Simulation summary

| crystal | symmetry | system | theory | remark | surface energy [J/m2] |
|---|---|---|---|---|---|
| (11-22)-oriented Mn5Si3-type Zr5Si3 surface | - | - | PBEsol | - | 2.02 |
| (001)-oriented Al4ZrO8 surface | C2/m | - | r2SCAN | - | 1.24 |
| (210)-oriented La2MgRu2 surface | P4/mbm | - | r2SCAN | perhaps lowered by a distortion | 0.75 |
| Y3Pt2Ga9 | Immm | (112) surface | r2SCAN | - | 1.23 |